First-principles data

Compound  Symmetry  System  Method  Remark  Result
the transition state of the gas-phase addition WO2Cl2 + NH3 → W(NH2O)(OH)Cl2  -  singlet path, step 2 of 2  ωB97X-D3(BJ)  -  H–N distance (bond broken in the reaction) 1.29 Å; H-N Mayer bond order (bond broken by the reaction) 0.50; H–O distance (bond formed in the reaction) 1.20 Å; Mayer bond order of the H–O bond formed in the reaction 0.50; N–O distance (bond formed in the reaction) 1.39 Å; Mayer bond order of the N–O bond formed in the reaction 1.02
SiF$_3$N(CH$_3$)$_2$ adsorbed on tetragonal MoSi$_2$(110) with mixed Mo/Si termination  -  -  detailed balance with unit sticking on r2SCAN+rVV10//rev-vdW-DF2  the same calculation in rev-vdW-DF2 missed its lab check on binding energies  base-10 logarithm of the desorption rate constant in s⁻¹ at 200 °C 9.9; base-10 logarithm of the desorption rate constant in s⁻¹ at 300 °C 11.3; base-10 logarithm of the desorption rate constant in s⁻¹ at 400 °C 12.3
GaP  F-43m  perfect screw dislocation, Burgers vector 1/2⟨110⟩, line along ⟨110⟩, lowest core structure found, dipole array with cores 19 Å apart  r2SCAN meta-GGA  not checked against measurements  Kb²/4π 0.403 eV/Å; excess volume per unit length of dislocation line 2.9 Å³/Å
pristine (100) surface of TiN  -  reaction Mo(C6H6)2 → C12H11Mo* + H* (by C-H scission, on the surface's metal atoms) at a full inhibitor layer of acetylacetone (enol) (bound by Hacac → C5H7O2* + ½ H2; 3.4 per nm²), less one molecule per cell,, 1.78 nm² cell  optB88-vdW//r2SCAN+rVV10  not checked against measurements; a structure isn't fully relaxed; from a constrained structure, not a true saddle  apparent barrier (transition state vs. separated reactants) 2.44 eV; shift of the transition-state energy by the inhibitor, inhibited less uninhibited surface, each at its best site 2.12 eV
MoOCl$_4$ adsorbed on the Si-terminated Mo$_3$Si(110) surface  -  -  detailed balance with unit sticking on r2SCAN+rVV10//rev-vdW-DF2  the same calculation in rev-vdW-DF2 missed its lab check on binding energies  base-10 logarithm of the desorption rate constant in s⁻¹ at 200 °C -20.2; base-10 logarithm of the desorption rate constant in s⁻¹ at 300 °C -13.5; base-10 logarithm of the desorption rate constant in s⁻¹ at 400 °C -8.9
chain-C6(ad) → 2 CCC(ad) on molybdenum (321)  -  chain-C6: a chain of bare carbon atoms  r2SCAN+rVV10//rev-vdW-DF2  not checked against measurements  ΔE$_r$ (each adsorbed species calculated separately) -0.47 eV
hydroxylated m-HfO$_2$(-111) slab with 2.3 singly coordinated and 2.3 bridge-bonded OH groups per nm² of surface  -  I atom (bonded to Hf, and to Hf of the surface; one of 3 alike) of intact adsorbed HfI4, coverage 0.76 per nm²  r2SCAN on r2SCAN+rVV10 geometries  at best metastable, as a reacted form is lower; a bond of the surface opens  ground-state QTAIM charge of I -0.55 e; Bader charge on I in the core-hole state, including the charge of the hole 0.09 e; adsorbate Bader electron gain in the core-hole state (overstates charge transfer) 0.19; initial-state I 3d5/2 CLS range over like atoms (max − min) 0.18 eV
anatase TiO$_2$ (112) (bulk I41/amd, free-standing slab, 6 cation layers)  -  with 1 NH3 taken up on each face per 29 Å² cell  one-shot HSE06 on r2SCAN+rVV10 orbitals and geometries  not checked against measurements; sensitive to the arrangement of H; one-shot gaps come out too wide in this compound; the k-mesh can miss a band edge  electron affinity χ (two-surface average) 2.71 eV; calculated energy gap (counting any surface states) 4.24 eV
the gas-phase dissociative ionization e⁻ + AlMe(OMe) → Al(OMe)⁺ + CH3 + 2 e⁻  -  -  CCSD(T)//ωB97X-D3(BJ)  not checked against measurements  thermochemical threshold at 0 K 10.07 eV
the reaction CO* → C* + O* on Ru(10-15) precovered with 14.8 O per nm²  -  1.35 nm² cell  RPBE//rev-vdW-DF2  not checked against measurements; the surface itself rearranges; the layer rearranges into a higher form than its reference, and a lower one may exist; the search may have missed a lower arrangement of the layer  ΔE$_r$ (each adsorbed species calculated separately) 3.01 eV
bare, unpassivated (10-10) GaN  -  C atom (bonded to H and 2 C; one of 5 alike) of intact adsorbed aniline, coverage 1.01 per nm²  HSE06 ΔSCF on r2SCAN+rVV10 geometries  not checked against measurements  core-level C 1s binding-energy shift (relative to C bonded to H and 2 C in gaseous aniline, 1.39 and 1.40 Å from its heavy neighbours) 0.39 eV
a-Si$_3$N$_4$ surface bearing 4.3 NH$_2$ groups and 4.3 NH groups per nm²  -  reaction [C2H3O2]* + HfI4 → I* + [C2H3O2]HfI3 at a full inhibitor layer of acetic acid (bound by AcOH + NH2* → C2H3O2* + NH3; 4.3 per nm²), 1.16 nm² cell, gas at 10 Pa  transition-state theory on optB88-vdW//r2SCAN+rVV10  not checked against measurements; its edge-sharing tetrahedra may be unusually reactive; one patch of a glass that a learned potential made; the slab has a lower form; with estimated vibrations  log10[k(250 °C)/s⁻¹] for the adsorbed precursor state reacting -13.0
gaseous AlCl3(NH3)⁻  -  doublet, anion of: amminetrichloroaluminium  ωB97X-D3(BJ)  -  stockholder (Hirshfeld) charge on Al 0.03 e; Hirshfeld charge q(Cl) per atom -0.30 e; Hirshfeld charge of the ammine ligand -0.11 e; Hirshfeld spin density on Al 0.42; Hirshfeld spin density on each chlorine atom 0.01; net Hirshfeld spin of the NH3 fragment 0.54
bare Ru(0001) vs. a-SiO$_2$ (4.1 OH/nm²)  -  initial uptake of tetrakis(dimethylamido)titanium after the inhibitor acetylacetone (enol) (100 Pa; a full layer wherever it stays), precursor at 10 Pa  transition-state theory on rev-vdW-DF2//r2SCAN+rVV10 (no better than guessing on published processes)  this method missed its lab check on sticking probabilities; first steps on ideal surfaces, not a film's selectivity; one patch of a glass that a learned potential made; the slab has a lower form; this approach missed its lab check on selectivity; uptake on SiO2 may be too high  log10(R_Ru(0001)/R_SiO$_2$) for uptake at 150 °C -8.1; log10(R_Ru(0001)/R_SiO$_2$) for uptake at 250 °C -8.2; log10(R_Ru(0001)/R_SiO$_2$) for uptake at 350 °C -7.1
insertion Pt(CH$_3$)$_2$(CO)$_2$(g) + SiH$_2$(g) → Pt(SiH$_2$CH$_3$)(CH$_3$)(CO)$_2$(g)  -  -  ωB97X-D3(BJ)  -  Pt···C separation in the product after cleavage of this bond 3.52 Å; MBO of the broken Pt–C bond in the product 0.00; distance between the newly bonded Pt and Si atoms in the product 2.37 Å; Mayer bond order between the newly bonded Pt and Si atoms in the product 0.80; distance between the newly bonded Si and C atoms in the product 1.88 Å; Mayer bond order between the newly bonded Si and C atoms in the product 1.11
β-Ga2O3  C2/m  Na on Ga's site, octahedral Ga site, charge -2, no free-carrier scattering, 1e20 defects/cm³  HSE06 (partly with r2SCAN force constants) + T-matrix and Boltzmann transport  the same calculation in r2SCAN missed its lab check on dopants that give free carriers; the defect's scattering is probably a little low; the longest shear waves are probably too slow  mean defect scattering rate of 1 THz phonons 0.27 ns⁻¹